Computed values

1. ZnIn2Se4 in Fd-3m: TPSS (remark: doubtful: it includes the strain energy of another functional's geometry) energy relative to the Aem2 structure 16.99 meV/atom